Calculated properties

A substitutional Cd impurity at the Cu site (Cd_Cu) in NiCuAl [P3m1] (25% Cd) was studied in GGA-PBE, where its lattice constant a equals 2.737 Å, its lattice constant c equals 6.193 Å, its mean distance from the doped site to its 12 nearest neighbours equals 2.747 Å and its change in volume per atom equals 6.510 %.
CaBrCl (110) [P2/m] (14.2 Å film) was studied in r²SCAN, where its ionization potential equals 7.2 eV.